{"formula": "Ru₄GeSi₃", "sg": "No. 146", "case": "(112̄0)-plane biaxial strain: +3.6%", "xc": "optB88-vdW", "energy relative to the unstrained cell [meV/atom]": 36.32, "mean in-plane stress, positive in tension [GPa]": 11.01}
{"formula": "HfTiV₂O₈", "sg": "No. 21", "case": "(010)-plane biaxial strain: -1.5%", "xc": "CHGNet 0.3.0 (machine-learned potential)", "volume [Å³ per atom]": 12}
{"formula": "Pt₇NiGeSi₇", "sg": "No. 6", "case": "uniaxial strain ∥ [010]: -2.4%", "xc": "PET-OMat-S (machine-learned potential)", "volume [Å³ per atom]": 15}
{"formula": "Mg₃ZnO₄", "sg": "No. 166", "case": "+1% uniaxial deformation along [112̄0], cell otherwise fixed", "xc": "r²SCANh", "calculated smallest direct gap [eV]": 4.703}
{"formula": "Zr₃C₂", "sg": "No. 194", "case": "4 GPa", "xc": "DFT (PBEsol)", "density of states within about 0.2 eV of the Fermi level [states/eV per atom]": 0.214}
{"formula": "Ag₄PdNiSn₂", "sg": "No. 115", "case": "strained +3% in shear between [001] and [110]", "xc": "SCAN", "calculated band gap [eV]": 0.0}
{"formula": "H₂HgSnO₄", "sg": "No. 26", "case": "(001)-plane biaxial strain: +2%", "xc": "r2SCAN meta-GGA", "longest distance from Hg to its first shell of neighbours [Å]": 2.616, "strain normal to the (001) plane [%]": -1.959}
{"formula": "FeSi", "sg": "No. 216", "xc": "MACE-MPA-0 (machine-learned potential)", "volume [Å³ per atom]": 18}